Calculated properties

ordered Sn0.5Si0.5Se2, nanosheet
functional: RPBE+SOC
remark: doubtful
work function: 5.41 eV

PdTa2S5Se, nanosheet, uniaxial ε = +1% along the shortest lattice translation
functional: PBEsol
remark: doubtful
work function: 5.48 eV

ReSeTe, nanosheet
functional: RPBE
remark: doubtful
work function: 3.49 eV

HfTe2, sheet
functional: HSE06
remark: doubtful: this k-mesh is coarse for a metal
work function: 4.68 eV

TaS2, nanosheet, biaxially strained in plane by +1.5%
functional: PBEsol
work function: 5.12 eV

MoReS4, nanosheet, biaxially strained in plane by -1.5%
functional: PBE
work function: 4.43 eV

HfNbSe4, nanosheet
functional: PBEsol
work function: 5.01 eV

WReS4, sheet, -2% uniaxial strain in its plane, at right angles to a shortest lattice vector
functional: PBE+rVV10L
work function: 4.26 eV